Task: estimate the DD-RSH-CAM result for Ni at an interstitial site in alpha-AlF$_3$.
Answer: minimum Ni–F interatomic distance in charge state +2 2.03 angstrom, minimum Ni–F interatomic distance in charge state +1 2.11 angstrom, minimum Ni–F interatomic distance in charge state -1 1.82 angstrom and minimum Ni–F interatomic distance in charge state -2 1.95 angstrom

Task: estimate the r²SCAN ΔSCF result for an O atom (of a hydroxyl; neighbours In at 2.24 Å (which has 5 O), In at 2.31 Å (6 O), In at 2.44 Å (5 O); H at 0.972 Å; 0.97 Å from the defect) at interstitial H (charge -1; as a hydroxyl; nearest metals In at 2.6 Å, In at 2.7 Å, In at 2.7 Å, In at 3.2 Å and In at 3.2 Å) in amorphous In$_2$O$_3$ (remark: a learned potential made the glass; it may ionize in a larger cell; metals trap two of the electrons, and in HSE06 such forms are almost never as stable as charge +1; includes a lasting rearrangement of the glass; without the cell's charged background, about 0.2 eV higher per unit of positive charge).
Answer: O 1s BE shift vs. mean O BE of the defect-free film 1.69 eV

Task: estimate the RPBE result for the Rh adatom on the Si-terminated (001) surface of MnP-type RhSi (unreconstructed, termination with the lowest surface energy) (remark: the same calculation in r2SCAN missed its lab check on pure metals' adatoms; its lowest form is Si vacancy plus Si adatom plus Rh adatom; may depend on the cell's size; may not be converged with the cell's size; this ideal face wouldn't be stable in equilibrium).
Answer: barrier height for migration along the [010] direction 0.61 eV, effective diffusion barrier along [010], formation energy plus migration barrier, stoichiometric crystal at 300 °C 0.76 eV and TS energy along [010] relative to the unreconstructed defect 0.37 eV

Q: What does ωB97X-D3(BJ) give for gaseous GaH2(OtBu)⁻ (doublet, anion of: (tert-butoxo)dihydridogallium)?
A: The q$_{Hirshfeld}$(Ga) is -0.07 e, the Hirshfeld charge q per single-atom H ligand on the central Ga is -0.21 e, the Hirshfeld partial charge of the tert-butoxo ligand is -0.51 e, the Hirshfeld spin population on the Ga atom is 0.77, the lowest spin population from Hirshfeld analysis for a terminal hydrogen attached to the gallium centre is 0.06 and the max. Hirshfeld spin on one terminal H atom at the central Ga is 0.07.

Task: estimate the r²SCAN + one-dimensional multiphonon theory with HSE06 coupling result for Zr on Hf's site next to a vacancy of O in monoclinic HfO2 in P21/c (on the O site with 4 Hf neighbours at a mean 2.20 Å, net spin 1 μB at charge +1 and 0 μB at charge 0, in a metastable form at charge +1) (remark: other routes probably dominate; such values missed their lab check badly, and real capture can be far faster).
Answer: direct multiphonon-emission cross section for conduction-band electron capture at room temperature, q = +1 1.1e-15 cm²

Task: estimate the ωB97X-D3(BJ) result for gaseous ClF4⁻ (singlet, anion of: chlorine tetrafluoride).
Answer: zero-point energy E$_{ZP}$ 0.214 eV, lowest harmonic vibrational frequency 192 1/cm and highest harmonic frequency 570 1/cm

Task: estimate the BEEF-vdW on rev-vdW-DF2 geometries result for an ordered monolayer of the thiol C10H5F17S (R-SH → RS* + ½ H2, R = 1H,1H,2H,2H-perfluorodecyl) on bare Ta(110) surface (remark: not checked against measurements; a small difference, which magnifies errors).
Answer: ΔE$_{rxn}$ per additional molecule for a coverage change from 2.61 to 3.26 nm⁻² (exothermic if negative) -4.5 eV and ΔE$_{rxn}$ per additional molecule for a coverage change from 3.26 to 3.72 nm⁻² (exothermic if negative) -2.4 eV

Q: What does LAK + Boltzmann transport with a constant mean free path give for ThSi2-type BaGe$_2$ (r2SCAN-relaxed structure) (remark: the same calculation in r2SCAN missed its lab check)?
A: The apparent charge-carrier density from the modulus of the mean Hall constant at 295 K is 1.65 ×10²² cm⁻³ and the ratio of Hall mobility to mean free path (in nm) at 295 K is 1.20 cm²/(V s).

Task: estimate the HSE06 on r²SCAN geometries result for the I1 stacking fault on (0001) in CdS in P63mc (under 3% compressive strain along the plane's normal, counting the work against that constant stress, repeated every 49 Å) (remark: not checked against measurements).
Answer: calculated narrowing of the energy gap E$_g$ 0.016 eV, VBM shift relative to the perfect crystal 0.006 eV, conduction band offset relative to the perfect crystal (positive upward) -0.010 eV and calculated E$_g$ without the fault 2.278 eV

Q: What does DFT (r2SCAN) give for the asymmetric 44.4° grain boundary (1 -11 5)/(-1 -1 1) (Σ21) in L12 Al3Sc?
A: The largest interstitial site radius, center to nearest nucleus is 2.34 angstrom.

Q: What does HISS + transition-state theory with a kT/h prefactor give for a Ge dangling bond (backed by two Si and one Ge) near the interface of SiO2 on relaxed Si0.5Ge0.5(001) (0.9 Å into the Si0.5Ge0.5 from interface 1, total charge 0, reaction: Ge• + HF → Ge-F + H) (remark: one path at one site in one model; the released atom ends up bonded, not free; the products have a lower arrangement; not checked against measurements)?
A: The log10(k$_{rev}$/s⁻¹) with zero-point energy correction at 125 °C is 0.9 and the log10(k$_{rev}$/s⁻¹) with zero-point energy correction at 400 °C is 6.0.

Q: What does transition-state theory on CCSD(T)//PBE0-D3(BJ) give for the gas-phase reaction Hf(iPr)4 → HfH(iPr)3 + propene (remark: not checked against measurements; the saddle lies below the separated products)?
A: The log10[k∞(200 °C)/s⁻¹] is -0.1, the log10[k∞(300 °C)/s⁻¹] is 2.1 and the log10[k∞(400 °C)/s⁻¹] is 3.7.

Task: estimate the HSE06 on r²SCAN geometries result for an O atom (bonded to 1 In and 2 Ga; 1.90 Å from the defect) at an O vacancy holding two H (charge +2; as one H on metal and a hydroxyl; the missing O was bonded to 2 In and 1 Ga; nearest metals Ga at 1.9 Å, In at 2.3 Å, In at 2.3 Å, Ga at 3.6 Å and In at 3.7 Å) in amorphous In-Ga oxide (In:Ga = 1:1) (remark: such values missed their lab check; a learned potential made the glass).
Answer: ¹⁷O QCC (C_Q) 4.99 MHz

Task: estimate the DD-PBE0 + transition-state theory with r²SCAN prefactors result for hydrogen interstitial defect in a-In-Ga-O, In/Ga = 3/1 (180-atom supercell, sample 2) (remark: a learned potential made the glass; the activation energy is too high, to judge by measurements).
Answer: lg(D / cm² s⁻¹) at 100 °C for q = +1 -18.1, lg(D / cm² s⁻¹) at 200 °C for q = +1 -14.6, lg(D / cm² s⁻¹) at 300 °C for q = +1 -12.4 and lg(D / cm² s⁻¹) at 400 °C for q = +1 -10.9

Q: What does HSE06 ΔSCF on r²SCAN+rVV10 geometries give for a Cl atom (bonded to Ta; one of 5 alike) of intact adsorbed TaCl5 on (2×1)-reconstructed Si(100) surface with one Si–OH and one Si–H per dimer, all Si–OH on the same side of the row (adsorption density 0.85 nm⁻²) (remark: its lab check passed, but had no case like this)?
A: The Cl 2p3/2 XPS peak position on a binding-energy scale zeroed at the adsorbate-free surface's vacuum level and calibrated with one measured line is 203.48 eV.

Task: estimate the r²SCAN with HSE06 band edges result for Ru at an interstitial site in monoclinic YAl$_3$N$_4$ in Cm (chemically ordered alloy, growth conditions giving the lowest formation energy, Δμ(Ru) = 0 eV with respect to elemental Ru) (remark: a lower state may be missing; the guest may have taken a host atom's site; not checked against measurements).
Answer: E$_{form}$ at the VBM (q = +2) -0.40 eV and defect formation energy at mid-gap 3.31 eV